Simulation summary

At the SOGGA11 level, UGe2 [Cmmm] ((100) biaxial strain, ε∥ = +4.5%, ε⊥ = 0) shows a magnetic moment of 0.59 Bohr magnetons per atom. Measurements on unstrained UGe2 (Cmmm) find a saturation moment per atom of 0.48 μB (spontaneous moment from magnetization). According to DFT (r2SCAN), UPd5Al2 [I4/mmm] has a magnetic moment of 0.31 Bohr magnetons per atom. At the DFT (r2SCAN) level, MnFe3Si4 [R3] (biaxial ε∥ = -1.6%, (0001) plane) shows a magnetic moment of 0.63 Bohr magnetons per atom. At the DFT (PBEsol) level, PuSi2 [Cmmm] shows a magnetic moment of 0.00 Bohr magnetons per atom. According to hybrid DFT (HSE06), Y2Co4Si3P [P4mm] (+2% [110] uniaxial strain) has a magnetic moment of 0.17 Bohr magnetons per atom. According to SCAN+rVV10, VNbTaO6 [P4_2nm] (remark: not the ground state) has a magnetic moment of 0.33 Bohr magnetons per atom. According to optB88-vdW+U, Sc2MnTiO6 [R3] has a magnetic moment of 0.50 Bohr magnetons per atom. According to DFT (LDA), VMo2O8 [P-3m1] has a magnetic moment of 0.09 Bohr magnetons per atom.